First-principles data

We ran PBE on wurtzite mercuric sulfide (-3.6% uniaxial strain along [11-20]) and found that its lattice constant a is 4.265 Å, its lattice constant c is 6.982 Å, its density is 7.226 g/cm³, its mean distance to the nearest neighbour is 2.589 Å, its shortest distance from S to its first shell of neighbours is 2.589 Å and its longest distance from S to its first shell of neighbours is 2.597 Å. In the lab, unstrained HgS (red, hexagonal, P3121) shows a density of 8.17 g/cm³ (298 K). When Ho<sub>2</sub>CoPtO<sub>6</sub> (space group P2<sub>1</sub>/c) is calculated with PBE+U, the lattice constant a is 5.298 Å, the lattice constant b is 5.752 Å, the lattice constant c is 9.318 Å and the β of the conventional cell is 124.6 °.